First-principles data

Within r2SCAN+rVV10, amorphous La2O3-SrO (33.3 mol% La2O3, balance SrO) (remark: a learned potential made the glass) is found to have a cv (harmonic, 500 K) of 0.400 J/g·K and a cv (harmonic, 600 K) of 0.406 J/g·K.

Within r2SCAN+rVV10, amorphous Ta2O5-doped ZrO2 (13.6 mol% Ta2O5) (remark: a learned potential made the glass) is found to have a cv (harmonic, 100 K) of 0.157 J/g·K, a cv (harmonic, 150 K) of 0.244 J/g·K, a cv (harmonic, 200 K) of 0.311 J/g·K, a cv (harmonic, 250 K) of 0.361 J/g·K, a cv (harmonic, 300 K) of 0.398 J/g·K and a cv (harmonic, 400 K) of 0.445 J/g·K.

Within r2SCAN+rVV10, amorphous SnO2-MgO-Ga2O3 (30.1 mol% MgO and 3.6 mol% Ga2O3, balance SnO2) (remark: a learned potential made the glass) is found to have a cv (harmonic, 100 K) of 0.170 J/g·K, a cv (harmonic, 150 K) of 0.264 J/g·K, a cv (harmonic, 200 K) of 0.338 J/g·K, a cv (harmonic, 250 K) of 0.394 J/g·K, a cv (harmonic, 300 K) of 0.435 J/g·K and a cv (harmonic, 400 K) of 0.488 J/g·K.

amorphous SiO2-B2O3-P2O5-ZnO (15.1 mol% B2O3, 10.7 mol% P2O5 and 8.8 mol% ZnO, balance SiO2) was studied in r2SCAN+rVV10 (remark: a learned potential made the glass), where its cv (harmonic, 500 K) equals 0.962 J/g·K and its cv (harmonic, 600 K) equals 1.03 J/g·K.

Within r2SCAN+rVV10, amorphous HfO2-SiO2-Al2O3 (35.3 mol% SiO2 and 7 mol% Al2O3, balance HfO2) (remark: a learned potential made the glass) is found to have a cv (harmonic, 100 K) of 0.144 J/g·K, a cv (harmonic, 150 K) of 0.217 J/g·K, a cv (harmonic, 200 K) of 0.276 J/g·K, a cv (harmonic, 250 K) of 0.323 J/g·K, a cv (harmonic, 300 K) of 0.359 J/g·K and a cv (harmonic, 400 K) of 0.411 J/g·K.

Within r²SCAN, amorphous W0.8Mo0.2 (remark: a learned potential made the glass; some cells are partly ordered) is found to have a cv (harmonic, 500 K) of 0.148 J/g·K and a cv (harmonic, 600 K) of 0.148 J/g·K.

amorphous Se48As24Ga14Sb14 was studied in r2SCAN+rVV10 (remark: a learned potential made the glass), where its cv (harmonic, 500 K) equals 0.296 J/g·K and its cv (harmonic, 600 K) equals 0.298 J/g·K.

Within r2SCAN+rVV10, amorphous Se56Sb34Ge5S5 (remark: a learned potential made the glass) is found to have a cv (harmonic, 100 K) of 0.203 J/g·K, a cv (harmonic, 150 K) of 0.236 J/g·K, a cv (harmonic, 200 K) of 0.251 J/g·K, a cv (harmonic, 250 K) of 0.259 J/g·K, a cv (harmonic, 300 K) of 0.263 J/g·K and a cv (harmonic, 400 K) of 0.268 J/g·K.

amorphous Si0.56B0.44OxNy (N/(N+O) = 0.22) was studied in r2SCAN+rVV10 (remark: a learned potential made the glass), where its cv (harmonic, 100 K) equals 0.265 J/g·K, its cv (harmonic, 150 K) equals 0.418 J/g·K, its cv (harmonic, 200 K) equals 0.554 J/g·K, its cv (harmonic, 250 K) equals 0.673 J/g·K, its cv (harmonic, 300 K) equals 0.777 J/g·K and its cv (harmonic, 400 K) equals 0.942 J/g·K.

Within r2SCAN+rVV10, amorphous Al2O3-SiO2-ZrO2 (25.2 mol% SiO2 and 17.3 mol% ZrO2, balance Al2O3) (remark: a learned potential made the glass) is found to have a cv (harmonic, 100 K) of 0.219 J/g·K, a cv (harmonic, 150 K) of 0.372 J/g·K, a cv (harmonic, 200 K) of 0.506 J/g·K, a cv (harmonic, 250 K) of 0.617 J/g·K, a cv (harmonic, 300 K) of 0.704 J/g·K and a cv (harmonic, 400 K) of 0.827 J/g·K.

amorphous ZrO2-Ta2O5-Nb2O5 (19 mol% Ta2O5 and 7.6 mol% Nb2O5, balance ZrO2) was studied in r2SCAN+rVV10 (remark: a learned potential made the glass), where its cv (harmonic, 100 K) equals 0.156 J/g·K, its cv (harmonic, 150 K) equals 0.240 J/g·K, its cv (harmonic, 200 K) equals 0.305 J/g·K, its cv (harmonic, 250 K) equals 0.354 J/g·K, its cv (harmonic, 300 K) equals 0.389 J/g·K and its cv (harmonic, 400 K) equals 0.435 J/g·K.

Within r2SCAN+rVV10, amorphous In0.66Ga0.24Sn0.1O1.55 (remark: a learned potential made the glass) is found to have a cv (harmonic, 100 K) of 0.170 J/g·K, a cv (harmonic, 150 K) of 0.248 J/g·K, a cv (harmonic, 200 K) of 0.308 J/g·K, a cv (harmonic, 250 K) of 0.352 J/g·K, a cv (harmonic, 300 K) of 0.384 J/g·K and a cv (harmonic, 400 K) of 0.423 J/g·K.

Within r²SCAN, amorphous Fe60Co28Zr12 (remark: a learned potential made the glass) is found to have a cv (harmonic, 100 K) of 0.232 J/g·K, a cv (harmonic, 150 K) of 0.309 J/g·K, a cv (harmonic, 200 K) of 0.347 J/g·K, a cv (harmonic, 250 K) of 0.367 J/g·K, a cv (harmonic, 300 K) of 0.379 J/g·K and a cv (harmonic, 400 K) of 0.392 J/g·K.

Within r2SCAN+rVV10, amorphous La2O3-Ta2O5-TiO2-GeO2 (26.1 mol% GeO2, 23.9 mol% La2O3 and 21 mol% Ta2O5, balance TiO2) (remark: a learned potential made the glass) is found to have a cv (harmonic, 100 K) of 0.164 J/g·K, a cv (harmonic, 150 K) of 0.238 J/g·K, a cv (harmonic, 200 K) of 0.294 J/g·K, a cv (harmonic, 250 K) of 0.336 J/g·K, a cv (harmonic, 300 K) of 0.368 J/g·K and a cv (harmonic, 400 K) of 0.409 J/g·K.

Within r2SCAN+rVV10, amorphous Ti0.84Te0.16O2 (remark: a learned potential made the glass) is found to have a cv (harmonic, 500 K) of 0.711 J/g·K and a cv (harmonic, 600 K) of 0.738 J/g·K.

amorphous Ge38S38Te24 was studied in r2SCAN+rVV10 (remark: a learned potential made the glass), where its cv (harmonic, 100 K) equals 0.220 J/g·K, its cv (harmonic, 150 K) equals 0.271 J/g·K, its cv (harmonic, 200 K) equals 0.300 J/g·K, its cv (harmonic, 250 K) equals 0.316 J/g·K, its cv (harmonic, 300 K) equals 0.327 J/g·K and its cv (harmonic, 400 K) equals 0.338 J/g·K.

Within r2SCAN+rVV10, amorphous Se57S30Ge13 (remark: a learned potential made the glass) is found to have a cv (harmonic, 100 K) of 0.246 J/g·K, a cv (harmonic, 150 K) of 0.300 J/g·K, a cv (harmonic, 200 K) of 0.331 J/g·K, a cv (harmonic, 250 K) of 0.349 J/g·K, a cv (harmonic, 300 K) of 0.360 J/g·K and a cv (harmonic, 400 K) of 0.372 J/g·K.

Within r2SCAN+rVV10, amorphous Hf78La14Si8 oxide (remark: a learned potential made the glass) is found to have a cv (harmonic, 100 K) of 0.125 J/g·K, a cv (harmonic, 150 K) of 0.183 J/g·K, a cv (harmonic, 200 K) of 0.228 J/g·K, a cv (harmonic, 250 K) of 0.262 J/g·K, a cv (harmonic, 300 K) of 0.288 J/g·K and a cv (harmonic, 400 K) of 0.320 J/g·K.

amorphous Sn0.66Zn0.34O1.66 was studied in r2SCAN+rVV10 (remark: a learned potential made the glass), where its cv (harmonic, 100 K) equals 0.173 J/g·K, its cv (harmonic, 150 K) equals 0.255 J/g·K, its cv (harmonic, 200 K) equals 0.319 J/g·K, its cv (harmonic, 250 K) equals 0.366 J/g·K, its cv (harmonic, 300 K) equals 0.400 J/g·K and its cv (harmonic, 400 K) equals 0.444 J/g·K.

amorphous Si71Na19Al10 oxide was studied in r2SCAN+rVV10 (remark: a learned potential made the glass; the cells have voids), where its cv (harmonic, 100 K) equals 0.299 J/g·K, its cv (harmonic, 150 K) equals 0.453 J/g·K, its cv (harmonic, 200 K) equals 0.579 J/g·K, its cv (harmonic, 250 K) equals 0.684 J/g·K, its cv (harmonic, 300 K) equals 0.771 J/g·K and its cv (harmonic, 400 K) equals 0.903 J/g·K.

Within r²SCAN, amorphous Fe68Si18B14 (remark: a learned potential made the glass) is found to have a cv (harmonic, 100 K) of 0.236 J/g·K, a cv (harmonic, 150 K) of 0.345 J/g·K, a cv (harmonic, 200 K) of 0.412 J/g·K, a cv (harmonic, 250 K) of 0.454 J/g·K, a cv (harmonic, 300 K) of 0.481 J/g·K and a cv (harmonic, 400 K) of 0.512 J/g·K.

Within r2SCAN+rVV10, amorphous In0.4O0.6 (remark: a learned potential made the glass) is found to have a cv (harmonic, 100 K) of 0.165 J/g·K, a cv (harmonic, 150 K) of 0.238 J/g·K, a cv (harmonic, 200 K) of 0.292 J/g·K, a cv (harmonic, 250 K) of 0.331 J/g·K, a cv (harmonic, 300 K) of 0.359 J/g·K and a cv (harmonic, 400 K) of 0.392 J/g·K.

Within r2SCAN+rVV10, amorphous Te76Ga18As6 (remark: a learned potential made the glass) is found to have a cv (harmonic, 100 K) of 0.176 J/g·K, a cv (harmonic, 150 K) of 0.197 J/g·K, a cv (harmonic, 200 K) of 0.206 J/g·K, a cv (harmonic, 250 K) of 0.210 J/g·K, a cv (harmonic, 300 K) of 0.213 J/g·K and a cv (harmonic, 400 K) of 0.215 J/g·K.

amorphous Zn52Ge28W20 oxide was studied in r2SCAN+rVV10 (remark: a learned potential made the glass), where its cv (harmonic, 500 K) equals 0.499 J/g·K and its cv (harmonic, 600 K) equals 0.517 J/g·K.

amorphous P2O5-doped SiO2 (8.1 mol% P2O5) was studied in r2SCAN+rVV10 (remark: a learned potential made the glass; the cells have voids), where its cv (harmonic, 100 K) equals 0.260 J/g·K, its cv (harmonic, 150 K) equals 0.408 J/g·K, its cv (harmonic, 200 K) equals 0.533 J/g·K, its cv (harmonic, 250 K) equals 0.640 J/g·K, its cv (harmonic, 300 K) equals 0.730 J/g·K and its cv (harmonic, 400 K) equals 0.869 J/g·K.

Within r2SCAN+rVV10, amorphous Si34Ge33Se33 (remark: a learned potential made the glass) is found to have a cv (harmonic, 500 K) of 0.401 J/g·K and a cv (harmonic, 600 K) of 0.406 J/g·K.

Within r2SCAN+rVV10, amorphous ZrO2/P2O5-doped SiO2 (15.1 mol% ZrO2 and 8.1 mol% P2O5) (remark: a learned potential made the glass) is found to have a cv (harmonic, 500 K) of 0.862 J/g·K and a cv (harmonic, 600 K) of 0.917 J/g·K.

Within r2SCAN+rVV10, amorphous Te58Ge42 (remark: a learned potential made the glass) is found to have a cv (harmonic, 100 K) of 0.189 J/g·K, a cv (harmonic, 150 K) of 0.213 J/g·K, a cv (harmonic, 200 K) of 0.223 J/g·K, a cv (harmonic, 250 K) of 0.229 J/g·K, a cv (harmonic, 300 K) of 0.232 J/g·K and a cv (harmonic, 400 K) of 0.235 J/g·K.

amorphous Se75Ge15Te10 was studied in r2SCAN+rVV10 (remark: a learned potential made the glass), where its cv (harmonic, 500 K) equals 0.295 J/g·K and its cv (harmonic, 600 K) equals 0.297 J/g·K.

amorphous Al2O3-La2O3-SiO2 (27 mol% La2O3 and 26.1 mol% SiO2, balance Al2O3) was studied in r2SCAN+rVV10 (remark: a learned potential made the glass), where its cv (harmonic, 100 K) equals 0.202 J/g·K, its cv (harmonic, 150 K) equals 0.306 J/g·K, its cv (harmonic, 200 K) equals 0.391 J/g·K, its cv (harmonic, 250 K) equals 0.458 J/g·K, its cv (harmonic, 300 K) equals 0.511 J/g·K and its cv (harmonic, 400 K) equals 0.584 J/g·K.

Within r2SCAN+rVV10, amorphous SiO2-La2O3-Al2O3 (16.2 mol% La2O3 and 8.8 mol% Al2O3, balance SiO2) (remark: a learned potential made the glass) is found to have a cv (harmonic, 100 K) of 0.215 J/g·K, a cv (harmonic, 150 K) of 0.321 J/g·K, a cv (harmonic, 200 K) of 0.407 J/g·K, a cv (harmonic, 250 K) of 0.477 J/g·K, a cv (harmonic, 300 K) of 0.534 J/g·K and a cv (harmonic, 400 K) of 0.618 J/g·K.

Within r2SCAN+rVV10, amorphous Se53As47 (remark: a learned potential made the glass) is found to have a cv (harmonic, 500 K) of 0.317 J/g·K and a cv (harmonic, 600 K) of 0.319 J/g·K.